DFT results

According to r²SCAN, the (111) surface of Ru (Fm-3m) (8.8 Å film) has a D(E) averaged from about 0.2 eV below to about 0.2 eV above E$_{F}$ of 1.629 states/eV per atom.
At the LDA level, a (100) slab of orthorhombic ZrGe (Pnma) (14.2 Å film) shows a D(E) averaged from about 0.2 eV below to about 0.2 eV above E$_{F}$ of 0.514 states/eV per atom.
At the r2SCAN+rVV10 level, rock-salt ScS (Fm-3m) shows a D(E) averaged from about 0.2 eV below to about 0.2 eV above E$_{F}$ of 0.517 states/eV per atom and a mean Fermi velocity ⟨v$_{F}$⟩ of 7.492 10⁵ m/s.
According to GGA-PBEsol, a (010)-oriented slab of IrPt (about 8 Å thick, with Co for the outermost Ir) has a D(E) averaged from about 0.2 eV below to about 0.2 eV above E$_{F}$ of 1.495 states/eV per atom, a spin polarization around the Fermi energy of -16.83 % and a largest single-site spin moment (m$_{max}$) of 2.010 μB.
According to GGA-PBEsol, a (10-11) slab of rhombohedral GeSb$_{2}$Te$_{4}$ (R-3m) (7.3 Å film) has a D(E) averaged from about 0.2 eV below to about 0.2 eV above E$_{F}$ of 0.660 states/eV per atom.
According to PW91, a (11-20) slab of AlB2-type MgB$_{2}$ (P6/mmm) (10.6 Å film) has a D(E) averaged from about 0.2 eV below to about 0.2 eV above E$_{F}$ of 0.297 states/eV per atom.
At the rev-vdW-DF2 level, an isolated sheet of monoclinic NbW$_{2}$S$_{4}$Se$_{2}$ (Cm) (2 layers) shows a D(E) averaged from about 0.2 eV below to about 0.2 eV above E$_{F}$ of 0.400 states/eV per atom.
According to GGA-PBEsol, a (11-20) slab of hexagonal MgLu (P-6m2) (9.8 Å film) has a D(E) averaged from about 0.2 eV below to about 0.2 eV above E$_{F}$ of 1.382 states/eV per atom.
According to GGA-PBEsol, monoclinic PtNiGeSi (P2$_{1}$/m) has a D(E) averaged from about 0.2 eV below to about 0.2 eV above E$_{F}$ of 0.368 states/eV per atom.
At the GGA-PBEsol level, hexagonal Cr$_{2}$SbTe (P-6m2) shows a D(E) averaged from about 0.2 eV below to about 0.2 eV above E$_{F}$ of 0.627 states/eV per atom, a mean Fermi velocity ⟨v$_{F}$⟩ of 3.900 10⁵ m/s, a spin polarization around the Fermi energy of 27.11 % and a largest single-site spin moment (m$_{max}$) of 2.889 μB.
At the GGA-PBE level, the (100) surface of Sr2LaTaAs4 (C2/m) (14.3 Å film) (remark: doubtful) shows a D(E) averaged from about 0.2 eV below to about 0.2 eV above E$_{F}$ of 0.336 states/eV per atom.
At the GGA-PBE level, a (11-20) slab of rhombohedral Ge$_{2}$SiC (R3m) (7.1 Å film) shows a D(E) averaged from about 0.2 eV below to about 0.2 eV above E$_{F}$ of 0.229 states/eV per atom.
At the r2SCAN+SOC level, a (010) slab of orthorhombic PtNiSi$_{2}$ (Pmc2$_{1}$) (5.8 Å film) (remark: doubtful) shows a D(E) averaged from about 0.2 eV below to about 0.2 eV above E$_{F}$ of 0.608 states/eV per atom.
According to GGA-PBE, hexagonal Nb$_{3}$VN$_{4}$ (P-6m2) has a D(E) averaged from about 0.2 eV below to about 0.2 eV above E$_{F}$ of 0.270 states/eV per atom.
According to GGA-PBEsol, the (11-20) surface of PtCoO2 (R-3m) (8.4 Å film) has a D(E) averaged from about 0.2 eV below to about 0.2 eV above E$_{F}$ of 0.554 states/eV per atom.
At the GGA-PBE level, a (110) slab of tetragonal Ru$_{2}$Pt$_{2}$NiAl$_{5}$ (P4mm) (8.7 Å film) shows a D(E) averaged from about 0.2 eV below to about 0.2 eV above E$_{F}$ of 0.473 states/eV per atom.
At the GGA-PBE level, a (11-20) slab of hexagonal ordered Hf$_{0.5}$Zr$_{0.5}$ (P-6m2) (9.5 Å film) (remark: doubtful) shows a D(E) averaged from about 0.2 eV below to about 0.2 eV above E$_{F}$ of 0.889 states/eV per atom.
At the GGA-PBE level, the (0001) surface of A-type Eu2O3 (P-3m1) (11.9 Å film) shows a D(E) averaged from about 0.2 eV below to about 0.2 eV above E$_{F}$ of 1.547 states/eV per atom, a spin polarization around the Fermi energy of 100 % and a largest single-site spin moment (m$_{max}$) of 6.089 μB.
According to LDA, the (010) surface of TiNiAl4 (Amm2) (3.9 Å film) has a D(E) averaged from about 0.2 eV below to about 0.2 eV above E$_{F}$ of 0.608 states/eV per atom.
At the GGA-PBE level, an isolated sheet of monoclinic ZrMoS$_{4}$ (Cm) (2 layers) shows a D(E) averaged from about 0.2 eV below to about 0.2 eV above E$_{F}$ of 0.565 states/eV per atom.
According to PBE+D3(BJ), monoclinic TaWSe$_{4}$ (Cm) has a D(E) averaged from about 0.2 eV below to about 0.2 eV above E$_{F}$ of 0.490 states/eV per atom.
According to GGA-PBEsol, the (11-20) surface of CoAl3 (R-3m) (5.6 Å film) has a D(E) averaged from about 0.2 eV below to about 0.2 eV above E$_{F}$ of 0.691 states/eV per atom, a spin polarization around the Fermi energy of -30.87 % and a largest single-site spin moment (m$_{max}$) of 1.076 μB.
According to r²SCAN, a (110) slab of cubic Li$_{2}$RhGa (F-43m) (8.4 Å film) has a D(E) averaged from about 0.2 eV below to about 0.2 eV above E$_{F}$ of 0.409 states/eV per atom.
According to GGA-PBE, a (10-10)-oriented slab of CrSb (about 10 Å thick, with Ge for the outermost Sb) has a D(E) averaged from about 0.2 eV below to about 0.2 eV above E$_{F}$ of 0.635 states/eV per atom, a spin polarization around the Fermi energy of 7.02 % and a largest single-site spin moment (m$_{max}$) of 2.835 μB.
At the LDA level, a (110) slab of orthorhombic BaFe$_{2}$S$_{3}$ (Cmcm) (19.8 Å film) (remark: doubtful) shows a D(E) averaged from about 0.2 eV below to about 0.2 eV above E$_{F}$ of 0.608 states/eV per atom.
According to revPBE, KFe2As2 (I4/mmm) has a D(E) averaged from about 0.2 eV below to about 0.2 eV above E$_{F}$ of 0.792 states/eV per atom, a spin polarization around the Fermi energy of -63.87 % and a largest single-site spin moment (m$_{max}$) of 0.966 μB.
According to GGA-PBE, a (001) slab of ε-Ti$_{2}$N (6.0 Å film) has a D(E) averaged from about 0.2 eV below to about 0.2 eV above E$_{F}$ of 1.074 states/eV per atom.
At the GGA-PBEsol level, rhombohedral TiHfCN (R3m) shows a D(E) averaged from about 0.2 eV below to about 0.2 eV above E$_{F}$ of 0.296 states/eV per atom and a mean Fermi velocity ⟨v$_{F}$⟩ of 6.712 10⁵ m/s.
According to LDA, a (110) film of ScVSi4 (about 8 Å thick (on the ordered crystal's own axes)) has a D(E) averaged from about 0.2 eV below to about 0.2 eV above E$_{F}$ of 0.663 states/eV per atom.
According to LDA, trigonal SnGe$_{2}$ (P-3m1) has a D(E) averaged from about 0.2 eV below to about 0.2 eV above E$_{F}$ of 0.064 states/eV per atom.
According to GGA-PBEsol, a (110) slab of B2 HfCo (Pm-3m) (8.8 Å film) (remark: not the ground state) has a D(E) averaged from about 0.2 eV below to about 0.2 eV above E$_{F}$ of 0.681 states/eV per atom and a largest single-site spin moment (m$_{max}$) of 0.000 μB.
At the GGA-PBE level, a (11-20) slab of hexagonal GaSe (P6$_{3}$/mmc) (13.4 Å film) shows a D(E) averaged from about 0.2 eV below to about 0.2 eV above E$_{F}$ of 0.208 states/eV per atom.